First-principles data

Crystal & Case & Method & O···Al separation in the additional bonding contact between the reactants [Å] & O–Al Mayer BO (additional inter-reactant bond) & Hirshfeld charge of the first reactant fragment [e] & net spin population on the first reactant fragment \\
\hline
the product complex of the gas-phase ligand exchange Ni(acac)2 + Al(CH3)3 → Ni(acac)(CH3) + Al(acac)(CH3)2 & triplet; acac: acetylacetonate & ωB97X-D3(BJ) & 1.85 & 0.60 & 0.24 & 1.80 \\